DFT results

Formula & Symmetry & Method & Density of electronic states g(E) within roughly 0.2 eV on either side of the Fermi level [states/eV per atom] & Relative energy E_rel (reference: Pmm2 structure) [meV per atom] \\
\hline
N₂NbTi & I4₁/amd & GGA-PBEsol & 0.439 & -117.6 \\